Calculated properties

The (10-17) surface of Ca2PI [R-3m] was studied in r²SCAN, where its surface energy equals 0.5 J/m2.
Within r²SCAN, the (001) HfZrCoAs surface [P21/m] is found to have a surface energy of 1.9 J/m2.
Within r²SCAN, the (010) Sc4GeTe3 surface [Cmmm] is found to have a surface energy of 0.5 J/m2.
Within r²SCAN, the (010) Cu2GeSe2S surface [Cc] is found to have a surface energy of 0.4 J/m2.
the (11-20) MoTe surface [P63/m] was studied in GGA-PBEsol, where its surface energy equals 0.1 J/m2.
Within r²SCAN, the (211) B2 TiCo surface [Pm-3m] is found to have a surface energy of 2.6 J/m2.
Within r²SCAN, the (10-1) Na3Mg2SbS6 surface [C2/m] is found to have a surface energy of 0.4 J/m2.
Within r²SCAN, the (130) Pt3Te2 surface [Cmcm] (remark: perhaps lowered by a distortion) is found to have a surface energy of 0.3 J/m2.
Within r²SCAN, the (100) surface of Cu2MgSiSe2S2 [C2] is found to have a surface energy of 0.4 J/m2.
Within r²SCAN, the (101) ZnAl2Te4 surface [I-4] (remark: may be polar) is found to have a surface energy of 0.4 J/m2.
the (130) Sr3SnH2 surface [Cmcm] was studied in r²SCAN, where its surface energy equals 0.6 J/m2.
the (100) Mo3Ni surface [Pm-3n] (no spin) was studied in r²SCAN, where its surface energy equals 3.0 J/m2.